Calculated properties

Within transition-state theory on optB88-vdW//r2SCAN+rVV10, the reaction MoCl5 → MoCl4* + Cl* at a full inhibitor layer of benzoic acid (bound by PhCOOH → C7H5O2* + ½ H2; 5.6 per nm²), less one molecule per cell, on bare TiN(100) (1.78 nm² cell, gas at 10 Pa) (remark: not checked against measurements; each molecule is taken to wait as the bound ion; from a constrained structure, not a true saddle; the top may be a constrained point on the way into the layer; with estimated vibrations) is found to have a log kb (base 10, backward reaction, s⁻¹) at 400 °C of -9.4 and a log10 of the reactive sticking probability at 400 °C of -17.8.